{"formula": "Hf2RuPd", "sg": "Fm-3m", "xc": "RPA@r2SCAN", "energy of formation [eV per atom]": -0.65}
{"formula": "monoclinic In2C3", "sg": "C2/m, #12", "xc": "r2SCAN+SOC", "remark": "doubtful: it includes the strain energy of another functional's geometry", "energy of formation [eV per atom]": 0.72}